At the r2SCAN level, PtRb4As2 in R-3m (P = 4.5 GPa) shows a mean density of states in a window of roughly ±0.2 eV centred on EF of 0.906 states/eV per atom.
At the M06-SX level, La3GeN2 in I4/mmm shows a mean density of states in a window of roughly ±0.2 eV centred on EF of 0.319 states/eV per atom.
At the PBEsol level, TiWCu2Rh2 in Imm2 shows a mean density of states in a window of roughly ±0.2 eV centred on EF of 0.989 states/eV per atom.
According to r2SCAN, ZrAgGe in I4/mmm has a mean density of states in a window of roughly ±0.2 eV centred on EF of 0.262 states/eV per atom.